Calculated properties

compound  system  method  remark  (+1/0) charge transition level above the a-InGaZnO4 VBM [eV]
oxygen vacancy with 2 incorporated chlorine atoms near the interface of amorphous Al2O3 on amorphous InGaZnO4  d_int = 0.6 Å (in a-Al2O3, from interface #1)  HISS  one site in one model; a metastable level in HSE06; the glass itself may hold the carrier; the same calculation in HSE06 missed its lab check  0.99